Simulation summary

1. Zn2InSb5 [Cm]: r²SCAN+rVV10 net magnetization 0.0 μ_B/atom
2. Zn7BeTi8N16 [P1]: r²SCANh net magnetization 0.0 μ_B/atom
3. BiGaS3 [P21/c]: r²SCAN+rVV10 net magnetization 0.0 μ_B/atom
4. corundum-type In2O3 [R-3c]: HSE06 net magnetization 0.0 μ_B/atom
5. La3Ir2Ga3 [Cmcm]: r²SCAN net magnetization 0.0 μ_B/atom
6. V2Pt3 [I4/mmm]: GGA-PBEsol net magnetization 0.0 μ_B/atom
7. LiV2F6 [P4_2/mnm]: r²SCAN net magnetization 0.6 μ_B/atom
8. Cu16Zn7TiSn8Se24S8 [P1]: r²SCAN (remark: the magnetic order is undecided) net magnetization 0.0 μ_B/atom